Simulation summary

Task: estimate the r²SCAN result for GdBi2O4Br (No. 123) (temp. 300 K).
Answer: median vg of heat-carrying phonons along the κ_max direction 1.9 km/s and median lifetime of heat-carrying phonons along the direction of highest thermal conductivity 16 ps

Task: estimate the r²SCAN+rVV10 result for MnFeS2 (P-4m2) (at 300 K).
Answer: median vg (heat carriers, lowest-κ direction) 1.1 km/s and median relaxation time of heat-carrying phonons along the lowest-κ direction 25 ps

Q: What does r²SCAN give for KNbS2 (No. 194) (temp. 300 K)?
A: The median vg (heat carriers, lowest-κ direction) is 1.9 km/s and the median relaxation time of heat-carrying phonons along the lowest-κ direction is 15 ps.

Q: What does r²SCAN give for CuCrHfS4 (No. 8) (temp. 300 K)?
A: The median vg (heat carriers, lowest-κ direction) is 1.8 km/s and the median relaxation time of heat-carrying phonons along the lowest-κ direction is 62 ps.